Calculated properties

In2Ga2As3P (P3m1), +3% biaxial strain in the (10-10) plane | PBE | energy relative to the unstrained structure 16.10 meV atom⁻¹ | average in-plane stress (tensile positive) 3.201 GPa
SnPbLi2 (P4/mmm, no. 123), ε_[110] = +1.5%, uniaxial | PBE (remark: doubtful) | energy relative to the unstrained structure 0.661 meV atom⁻¹
magnesium metasilicate (C2/m, no. 12), +4.5% equibiaxial strain in (001) | PET-MAD-S 1.6 (machine-learned potential) | energy relative to the unstrained structure 34.16 meV atom⁻¹ | average in-plane stress (tensile positive) 10.94 GPa
VLiCs2O4 (Cmc21, no. 36), +2% equibiaxial strain in (001) | PBEsol | energy relative to the unstrained structure 2.597 meV atom⁻¹ | average in-plane stress (tensile positive) 1.276 GPa
nickel trialuminide (R-3m, no. 166), -1.5% equibiaxial strain in (0001) | EAM (force field) | energy relative to the unstrained structure 4.183 meV atom⁻¹ | average in-plane stress (tensile positive) -3.343 GPa
Ta5NbC6 (Pmmm), +1.5% biaxial strain in the (001) plane | PET-MAD-S 1.6 (machine-learned potential) | energy relative to the unstrained structure 7.090 meV atom⁻¹ | average in-plane stress (tensile positive) 6.693 GPa
GaInNSb (P3m1, no. 156), -1% equibiaxial strain in (0001) | MACE-MPA-0 (machine-learned potential) | energy relative to the unstrained structure 1.194 meV atom⁻¹ | average in-plane stress (tensile positive) -0.848 GPa
AgNaClBr (R3m, no. 160), +3% biaxial strain parallel to (0001), zero out-of-plane strain | MACE-MPA-0 (machine-learned potential) | energy relative to the unstrained structure 7.228 meV atom⁻¹ | average in-plane stress (tensile positive) 1.431 GPa
MoNbN2 (P-3m1, no. 164), +2% biaxial strain parallel to (10-10), zero out-of-plane strain | PET-MAD-S 1.6 (machine-learned potential) | energy relative to the unstrained structure 18.88 meV atom⁻¹ | average in-plane stress (tensile positive) 14.21 GPa
In4P3As (Amm2, no. 38), +2% strain along [001], no Poisson relaxation | PBEsol | energy relative to the unstrained structure 2.847 meV atom⁻¹ | longitudinal stress in uniaxial tension (+) or compression (−) 1.764 GPa
Cr3Si-type Ta3Si, ε_[110] = -1.5%, uniaxial | PET-OMat-S (machine-learned potential) | energy relative to the unstrained structure 2.528 meV atom⁻¹ | longitudinal stress in uniaxial tension (+) or compression (−) -3.233 GPa
InGaO3 (Cm), +2% uniaxial strain along [010], other dimensions held | PBE (remark: doubtful: it includes the strain energy of another functional's geometry) | energy relative to the unstrained structure -8.291 meV atom⁻¹
wurtzite CdSe (P63mc), -1% uniaxial strain along [0001] | PET-OMat-S (machine-learned potential) | energy relative to the unstrained structure 0.520 meV atom⁻¹ | longitudinal stress in uniaxial tension (+) or compression (−) -0.566 GPa
ScTlS2 (P63/mmc), +1% biaxial strain in the (10-10) plane | PBEsol | energy relative to the unstrained structure 1.587 meV atom⁻¹ | average in-plane stress (tensile positive) 1.131 GPa
Al2GaInSc8N12 (P-1, no. 2), -4.5% equibiaxial strain in (001) | PET-OMat-S (machine-learned potential) | energy relative to the unstrained structure 71.03 meV atom⁻¹ | average in-plane stress (tensile positive) -24.80 GPa
WZ indium phosphide, +2% equibiaxial strain in (0001) | PET-OMAD-S+D3(BJ) (machine-learned potential) | energy relative to the unstrained structure 8.188 meV atom⁻¹ | average in-plane stress (tensile positive) 2.615 GPa
HfSi3O8 (P2), +0.75% biaxial strain in the (001) plane | PBE | energy relative to the unstrained structure 1.393 meV atom⁻¹ | average in-plane stress (tensile positive) 3.672 GPa
AlInPAs (Pmm2, no. 25), -4.5% biaxial strain parallel to (001), zero out-of-plane strain | PBEsol | energy relative to the unstrained structure 52.62 meV atom⁻¹ | average in-plane stress (tensile positive) -8.591 GPa
ZnMgAsCl, isolated sheet, -0.5% equibiaxial in-plane strain | PBE | energy relative to the unstrained structure 0.779 meV atom⁻¹ | avg. in-plane σ2D (tension > 0) -0.464 N/m
CoNi4Si10 (R-3m), -3% uniaxial strain along [0001], other dimensions held | GFN1-xTB (tight binding) | energy relative to the unstrained structure 6.294 meV atom⁻¹ | longitudinal stress in uniaxial tension (+) or compression (−) -5.083 GPa
NiFeB2 (Amm2, no. 38), ε_[010] = -1%, uniaxial | MACE-MPA-0 (machine-learned potential) | energy relative to the unstrained structure 0.485 meV atom⁻¹ | longitudinal stress in uniaxial tension (+) or compression (−) -2.035 GPa
Ga6AsN5 (P31m, no. 157), +2.4% biaxial strain parallel to (0001), zero out-of-plane strain | PBEsol | energy relative to the unstrained structure 16.23 meV atom⁻¹ | average in-plane stress (tensile positive) 8.096 GPa
Al2AsSb (R3m, no. 160), [1-100]–[0001] shear strain: +3% | PBE+D3(BJ) | energy relative to the unstrained structure 2.197 meV atom⁻¹ | shear stress τ 0.895 GPa
RuNiGeSi (P21), -0.5% uniaxial strain along [010] | PET-OMat-S (machine-learned potential) | energy relative to the unstrained structure 0.159 meV atom⁻¹ | longitudinal stress in uniaxial tension (+) or compression (−) -0.808 GPa
Co2GaAl (P4/mmm), +1% biaxial strain in the (110) plane | PET-MAD-S 1.6 (machine-learned potential) | energy relative to the unstrained structure 2.588 meV atom⁻¹ | average in-plane stress (tensile positive) 3.595 GPa
ZrTaC2 (Pmm2), -2.25% biaxial strain in the (001) plane, other dimensions held | PBEsol (remark: doubtful) | energy relative to the unstrained structure 28.06 meV atom⁻¹
CuAuBi2S4 (Pm, no. 6), -1.5% equibiaxial strain in (001) | MACE-MPA-0 (machine-learned potential) | energy relative to the unstrained structure 2.294 meV atom⁻¹ | average in-plane stress (tensile positive) -1.083 GPa
CaMgF4 (P4/mmm), +2% biaxial strain in the (100) plane, other dimensions held | PET-OMat-S (machine-learned potential) | energy relative to the unstrained structure 6.036 meV atom⁻¹ | average in-plane stress (tensile positive) 3.761 GPa
MnFe2Co (P2/m), +2% biaxial strain in the (001) plane, other dimensions held | PET-OMat-S (machine-learned potential) | energy relative to the unstrained structure 9.101 meV atom⁻¹ | average in-plane stress (tensile positive) 6.055 GPa
fergusonite lanthanum niobate, +3% biaxial strain parallel to (001), zero out-of-plane strain | CHGNet 0.3.0 (machine-learned potential) | energy relative to the unstrained structure 14.29 meV atom⁻¹ | average in-plane stress (tensile positive) 5.213 GPa
VHfSe4 (Cmmm, no. 65), ε_[100] = +3%, uniaxial | PET-OMat-S (machine-learned potential) | energy relative to the unstrained structure 7.251 meV atom⁻¹ | longitudinal stress in uniaxial tension (+) or compression (−) 3.222 GPa
SiGe (Imm2), -0.75% biaxial strain in the (100) plane | Tersoff (force field) | energy relative to the unstrained structure 1.474 meV atom⁻¹ | average in-plane stress (tensile positive) -1.480 GPa